Simulation summary

crystal & space group & functional & self-consistent r2SCAN anisotropy field [T] & magnetic hardness parameter κ (self-consistent r2SCAN) & upper bound on the magnetic energy product calculated self-consistently with r²SCAN [kJ/m³] & μ_0M (r2SCAN) [T] \\
\hline
Ta2Fe6C & I4/mmm, No. 139 & r2SCAN & -14.1 & 0.00 & 0 & 1.44 \\
ZrCo3 & R-3m, No. 166 & r2SCAN & 3.8 & 1.55 & 129 & 0.80 \\